{"compound": "La8P4Se3", "space_group": "C2/m, no. 12", "method": "DFT (PBEsol)", "calculated band gap [eV]": 0.00}